First-principles data

crystal & case & functional & remark & result \\
\hline
titanium at the Σ5 (001) twist grain boundary in body-centered cubic molybdenum & 0.99 nm² per solute atom & r²SCAN & not checked against measurements & free-surface segregation energy from a substitutional site in bulk Mo (negative if bound) (solute at its most stable site on either fracture surface) -0.17 eV \\
Ag at the coincidence interface of Mo(001) with TiN(001) & one solute atom per 0.79 nm², matched at 8:9 surface cells, rotated by 45°, TiN strained by -0.7% and -0.7% & r²SCAN & not checked against measurements; an idealized interface, with no sites tried inside the TiN & free-surface segregation energy from a substitutional site in bulk Mo (negative if bound) (solute on the TiN fracture surface) -0.47 eV \\